Simulation summary

With one-shot HSE06 on r2SCAN+rVV10 orbitals and geometries, we obtain for a slab model of the antipolar orthorhombic Pbca HfO2 (001) surface (free-standing, 6 cation layers) (10.0 × 5.2 × 5.0 Å cell setting, -1.5% equibiaxial strain, adsorbate-free) (remark: not checked against measurements; it may have no barrier to the lower form; only metastable) a surface energy (mean of both faces, relative to the equally strained crystal) of 1.8 J/m² and an energy relative to the bulk monoclinic (P21/c) phase without strain of 555.6 meV per cation.
With r2SCAN on r2SCAN+rVV10 geometries, we obtain for a slab model of the antipolar orthorhombic Pbca ZrO2 (100) surface (free-standing, 4 cation layers) (pristine surface, indexed using lattice parameters 10.1, 5.3 and 5.1 Å) (remark: not checked against measurements; it may have no barrier to the lower form; only metastable) a surface energy (mean of both faces) of 1.9 J/m², an energy relative to the bulk monoclinic (P21/c) phase of 821.2 meV per cation and a magnitude of the difference between its faces' vacuum levels of 0.00 eV.
With PBEsol on r2SCAN+rVV10 geometries, we obtain for a slab model of the antipolar orthorhombic Pbca Hf0.5Zr0.5O2 (100) surface (free-standing, 6 cation layers) (hkl relative to a 10.0 Å × 5.2 Å × 5.1 Å cell, alternating Hf and Zr cation planes, each surface covered with 1 HCl per 27 Å² cell) (remark: not checked against measurements) a surface energy (mean of both faces, relative to the crystal and free HCl at 0 K) of 0.7 J/m², an energy relative to the bulk monoclinic (P21/c) phase and free HCl at 0 K of 224.2 meV per cation and an energy of the crystal that it was cut from relative to the bulk monoclinic (P21/c) phase of 40.9 meV per cation.